Computed values

Calculations on NaLi3F4 (space group Pm-3m) with DFT-PBEsol yield an enthalpy of mixing ΔH_mix from the Fm-3m end members LiF and NaF of 68.36 meV atom⁻¹.
With DFT-PBEsol, we obtain for sodium lithium fluoride (Na3LiF4) (space group Pm-3m, cubic) an enthalpy of mixing ΔH_mix from the Fm-3m end members LiF and NaF of 52.03 meV atom⁻¹.
Calculations on Na5Li3F8 (space group I4/mmm) with DFT-PBE (remark: doubtful: it includes the strain energy of another functional's geometry) yield an enthalpy of mixing ΔH_mix from the Fm-3m end members LiF and NaF of 61.14 meV atom⁻¹.